DFT results

Formula	Case	Functional	Remark	Result
monoclinic zirconium oxide	N incorporated on the O sublattice adjacent to Sr incorporated on the Zr sublattice, defect charge +3, O site with CN = 3, host d(O–Zr) = 2.05–2.16 Å	r2SCAN meta-GGA	-	q_Bader(O) for one atom 1.6 Å from the defect center -0.75 e; q_Bader(O) for one atom 1.7 Å from the defect center -0.73 e; q_Bader(Zr) for one atom 2.7 Å from the defect center 2.58 e; O Bader charge (mean of 3 atoms, 2.9 Å from defect centre) -1.32 e; q_Bader(O) for one atom 3.0 Å from the defect center -1.36 e; q_Bader(O) for one atom 3.2 Å from the defect center -1.33 e
aminated monoclinic HfO2(001), with 3.8 bridging NH2 and 3.8 bridging OH per nm²	surface O atom (bonded to 2 Hf; accepting an H bond from N; 0.9 Å below the adsorbate-free surface's top heavy atom) beside reacted Sn(NMe2)4 (turned into C8H25N4Sn (with H from the slab, on Hf and N)), coverage 0.95 per nm²	r2SCAN on r2SCAN+rVV10 geometries	the surface is metastable, as it has a lower form; other products may be lower	Bader effective charge of oxygen in the ground state -1.29 e; Bader atomic charge q(O) in the core-hole final state, hole charge counted -0.78 e